Computed values

compound & symmetry & case & theory & result \\
\hline
CrGa & Cmcm & - & DFT-PBEsol & density of states within about 0.2 eV of the Fermi level 0.944 states/eV per atom; mean Fermi velocity 2.173 10⁵ m/s; spin polarisation near the Fermi level 42.27 %; largest spin moment on one atom 0.784 μB \\
Nb5Mo & Cmmm & - & TM & density of states within about 0.2 eV of the Fermi level 1.266 states/eV per atom \\
NbIrAl$_2$ & P4/mmm & - & DFT-PBEsol & density of states within about 0.2 eV of the Fermi level 0.283 states/eV per atom; mean Fermi velocity 6.239 10⁵ m/s; shear modulus (Hill average) 97.39 GPa; Young's modulus (Hill average) 249.2 GPa; elastic constant C11 350.3 GPa; elastic constant C12 100.0 GPa \\
Zr$_2$AuCu & Pmm2 & - & r2SCAN+rVV10 & density of states within about 0.2 eV of the Fermi level 1.039 states/eV per atom; mean Fermi velocity 2.782 10⁵ m/s \\
FePdCu2 & P4mm & +1% uniaxial strain along [100] & DFT (LDA) & density of states within about 0.2 eV of the Fermi level 0.661 states/eV per atom; mean Fermi velocity 3.911 10⁵ m/s; spin polarisation near the Fermi level -47.01 %; largest spin moment on one atom 2.668 μB \\
La$_2$InCuSi$_2$ & P-6m2 & - & MS-PBEl & density of states within about 0.2 eV of the Fermi level 0.613 states/eV per atom \\
Rh$_2$In$_3$ & P-3m1 & 8 GPa & DFT (LDA) & density of states within about 0.2 eV of the Fermi level 0.616 states/eV per atom \\
Pd$_2$AuZn$_3$ & P4/mmm & - & PBEsol+SOC & density of states within about 0.2 eV of the Fermi level 0.305 states/eV per atom \\